{"formula": "Si(NH₂)₂(OH)-NHSiH₃ + HF reaction in water (Si–N bond breaking, silicon nitride cluster model)", "case": "associative pathway, 6 additional explicit waters, etchant concentration 1 mol/L", "xc": "PBE0-D3(BJ)/SMD//B3LYP-D4", "remark": "this method missed its lab check", "ΔG_TS7 relative to the separated reactants, Si-N cleavage, 25 °C [kJ mol⁻¹]": -17.7, "ΔG(separated reactants → product complex) at 25 °C [kJ mol⁻¹]": -62.9}